- Mg2Ni3Ge2 [Pmma]: DFT (r2SCAN) 450 nm reflectance 44 %, 550 nm reflectance 53 %, 633 nm reflectance 58 %, 650 nm reflectance 59 %
- Ti3TaRu2 [P4/mmm]: DFT (r2SCAN) 450 nm reflectance 56 %, 550 nm reflectance 58 %, 633 nm reflectance 58 %, 650 nm reflectance 57 %